Calculated properties

- PdSeS in Pca2_1, (100) face, thickness t = 11.4 Å: PET-MAD-S 1.6 (machine-learned potential) surface energy 0.75 J/m2